First-principles data

[hybrid DFT (HSE06)] RuTaV2 in F-43m, cubic, neutral vanadium monovacancy (next to 4 Ru and 4 V), 32-site supercell: D(E) averaged from about 0.4 eV below to about 0.4 eV above EF = 0.645 states/eV per atom
[r2SCAN+D3(BJ)-ATM+SOC] HgS4Zn3 in P-43m, cubic, In on the Hg site, 1/4 substitution: substitution energy = 0.34 eV
[HSEsol] Mg2TaN3 in C2/c, (110) surface, 5.0 Å film: IP = 5.10 eV
[r2SCAN+rVV10] C5Mo4Ta2 in P1, triclinic: ΔEf = -0.28 eV atom⁻¹
[r2SCAN+D3(BJ)-ATM] HfZn2Zr in P4/mmm, tetragonal, Nb on the Zr site, 1/8 substitution: substitution energy = 0.92 eV
[r2SCAN+rVV10] Mo3Se6TaTe2 in P1, triclinic, neutral native Mo interstitial, 24-site supercell (remark: doubtful: the cells may differ in a second way, such as a distortion that only some of them made, so their differences needn't come from the stated change): D(E) averaged from about 0.4 eV below to about 0.4 eV above EF = 0.255 states/eV per atom
[hybrid DFT (HSE06)] AgBSe2 (110) surface in I-42d, tetragonal, film thickness 4.0 Å: IP = 6.45 eV
[r2SCAN+rVV10] molybdenum diphosphide in Cmc2_1, orthorhombic, Ni on the Mo site, 1/12 substitution: D(E) averaged from about 0.4 eV below to about 0.4 eV above EF = 0.215 states/eV per atom
[MS-B86bl] chromia, (010)-oriented film, about 8 Å thick, with manganese in place of the outermost chromium: net magnetic moment μ = 1.40 μB/atom
[HSE03] Cu3NiSi2Sr2 (11-20) surface in P3m1, trigonal, film thickness 8.1 Å (remark: doubtful: it includes the strain energy of another functional's geometry): γ_surf = 1.03 J m⁻²
[SevenNet-l3i5 (machine-learned potential)] Cr5Fe3 (010) surface in Cmmm, orthorhombic, film thickness 9.9 Å: γ_surf = 3.38 J m⁻²
[DFT (PBEsol)] Au2BiIn in Pmmn, orthorhombic, Cd on the In site, 1/8 substitution: D(E) averaged from about 0.4 eV below to about 0.4 eV above EF = 0.379 states/eV per atom
[DFT (r2SCAN)] BaZrO3 in I4/mcm, Bi substituting for Zr, 1 in 8 (remark: doubtful: the moment doesn't fit the electron count, so bands are partly filled on this k-mesh): total spin magnetic moment of the cell = 0.778 μB, highest spin moment of any atom = 0.139 μB
[r2SCAN+D3(BJ)] HLi3O4Te in P2_1/m, monoclinic: calculated largest eigenvalue gap in the neighborhood of the Fermi level = 4.143 eV, calculated highest occupied to lowest unoccupied eigenvalue gap = 4.143 eV
[DFT (PBEsol)] AsBa2MgSb, (100)-oriented film, approximately 10 Å thick, indexed in the ordered unit cell, with Sr on the outermost Ba sites: electron affinity (EA) = 2.93 eV
[r2SCAN+rVV10] AuGa3Sc4 in P4/mmm, tetragonal, neutral Au-on-Ga antisite (site 1 of 2), 32-site supercell: D(E) averaged from about 0.4 eV below to about 0.4 eV above EF = 0.593 states/eV per atom
[DFT (PBEsol)] Al3CoNi2Zr3, (10-10)-oriented film, approximately 12 Å thick, indexed in the ordered unit cell, with Pt on the outermost Ni sites: calculated E_gap = 0.00 eV
[hybrid DFT (HSE06)] Cu2IrMg4 in R-3m, rhombohedral: calculated E_gap = 0.00 eV
[r2SCAN+rVV10] In3Te4 in R-3m, rhombohedral: unit cell dimension a = 4.286 Å, c = 40.82 Å; vs experimental value: a = 4.27, c = 40.9 Å (hR7)
[optB88-vdW] fcc iron: D(E) averaged from about 0.4 eV below to about 0.4 eV above EF = 1.420 states/eV per atom, spin polarisation in the vicinity of the Fermi level = -43.96 %, highest spin moment of any atom = 2.580 μB; vs experimental value: ordered moment 0.7 μB (γ, for Fe, neutron diffraction)
[SevenNet-l3i5 (machine-learned potential)] Cr2N4NbTi in P1, triclinic, Cl on the N site (site 5 of 8), 1/16 substitution (remark: doubtful): substitution energy = 1.71 eV
[MACE-MPA-0 (machine-learned potential)] AsIn5P3Sb in P1, triclinic: mean atomic volume = 28.7 Å3/atom
[DFT (r2SCAN)] Mg3Rh2Zn4 (100) surface in C2/m, monoclinic, film thickness 4.2 Å: D(E) averaged from about 0.2 eV below to about 0.2 eV above EF = 0.504 states/eV per atom
[DD-RSH-CAM] B2CaH8 in P4_2/m, tetragonal: calculated largest eigenvalue gap in the neighborhood of the Fermi level = 8.448 eV, calculated highest occupied to lowest unoccupied eigenvalue gap = 8.448 eV